| compound | case | functional | remark | result |
|---|---|---|---|---|
| reaction Ti(CH3)CpCl2* → TiCpCl2* + CH3* on Al-terminated γ-TiAl(110) | - | harmonic transition-state theory on r2SCAN+rVV10//rev-vdW-DF2 | the same calculation in rev-vdW-DF2 missed its lab check on barriers; the energy of spin polarization is rev-vdW-DF2's; the barrier may be far too high, as the path may not begin at the reactant's lowest pose; DFT didn't follow the whole path; the slab's lower magnetic state isn't used | log10 of the backward rate constant in site⁻¹ s⁻¹ at 300 °C and unit coverages 1.9 |
| pre-reaction complex of the gas-phase insertion TaBr$_{5}$ + SiF$_{2}$ → Ta(SiBrF$_{2}$)Br$_{4}$ | singlet | r2SCAN-D4//ωB97X-D3(BJ) | not checked against measurements | ΔH(298 K) relative to separated reactants -43.8 kJ/mol |
| α-cristobalite SiO2(101) with 2.4 OSiMe3 and 2.4 OH per nm² | etch step (*O)Si(CH3)3 + HF(g) → (*O)SiF(CH3)2 + CH4(g) (HF replacing CH3), 1.63 nm² cell | r2SCAN+rVV10 | - | equilibrium length of the newly formed Si-F bond in the optimized product structure 1.60 Å |
| Ge–H bond-breaking reaction between the OH⁻ anion and the Ge model cluster GeH(GeH$_{3}$)$_{2}$-H with water as solvent | no further explicit waters, etchant at 1 mol/L, direct path with no adduct | r2SCAN-D4/SMD//B3LYP-D4 | this method missed its lab check; with so few waters the separated reactants lie too high, so the etchant seems too reactive | G(reactant complex) − G(separated reactants) at 25 °C 12.7 kJ/mol; Gibbs energy with respect to the infinitely separated reactants of the intermediate with the bond cleaved and a new group attached to the centre at 25 °C 59.0 kJ/mol; G(TS2) − G(separated reactants) for H transfer at 25 °C 53.6 kJ/mol; free energy of the product complex with respect to the isolated reactants at 25 °C -1.3 kJ/mol |